DFT results

bare Ta(110) surface, ordered monolayer of C6H6O (R-OH → RO* + ½ H2, R = phenyl), 3.72 molecules per nm², 2 per cell by BEEF-vdW on rev-vdW-DF2 geometries (remark: not checked against measurements) => work function of the surface without the monolayer 5.02 eV
bare RuO2(110), ordered monolayer of the sulfonic acid C12H26O3S (R-SO3H → RSO3* + H*, R = dodecyl, H* on a surface anion), 2.55 molecules per nm², 1 per cell by rev-vdW-DF2 (remark: not checked against measurements; r2SCAN+rVV10's magnetism here may be an artefact) => work function of the surface without the monolayer 5.69 eV
bare Pt(111) surface, ordered monolayer of the thiol C6H5F9S (R-SH → RS* + ½ H2, R = 1H,1H,2H,2H-perfluorohexyl), 3.75 molecules per nm², 1 per cell by optB88-vdW on rev-vdW-DF2 geometries (remark: not checked against measurements; noisy by about 0.05 eV) => work function of the surface without the monolayer 5.98 eV